compound, symmetry, theory, result, lab value
MgO, Fm-3m, vdW-DF2, TO phonon at Γ 350 cm⁻¹, zone-centre TO phonon 398 cm⁻¹ (table mostly at 300 K)
1T-PtS2, P-3m1, DFT-r2SCAN, lattice constant a 3.547 Å; lattice constant c 5.610 Å, "a = 3.544, c = 5.029 Å (CdI2 type)"
orthorhombic VPbO3Cl, Pnma, DFT (LDA), volume 14.8 Å³ per atom, -
α-tin, Fd-3m, OFR2, lattice constant a 6.521 Å, "a = 6.489 Å (α, diamond, below 13 C)"